DFT results

amorphous InGaZnO_x (In/Ga/Zn molar ratio 3/2/1), Zn atom (bonded to 4 O; 3.68 Å from the defect) at interstitial H (charge +1; as a hydroxyl; nearest metals Ga at 2.4 Å, Zn at 2.5 Å, Ga at 3.1 Å, In at 3.2 Å and Zn at 3.7 Å) by LAK on r²SCAN geometries (remark: such values missed their lab check; a learned potential made the glass) => quadrupole coupling C_Q of ⁶⁷Zn 21.0 MHz
La,Ti-codoped polar orthorhombic (Pca2_1) ZrO₂ with La on 6.25% and Ti on 3.12% of the cation sites and compensating vacancies on 1.56% of the O sites, zero external stress, one special quasi-random Zr₂₉La₂TiO₆₃ cell, domain-wall-free switching with interchange of the spacer and polar layers by r²SCAN+rVV10 (remark: not checked against measurements) => switching barrier 24.1 meV per formula unit, energy of the reversed state relative to the start, with the dopants left in place -0.6 meV per formula unit, spontaneous polarization (half the charge switched along c) 47.0 μC/cm²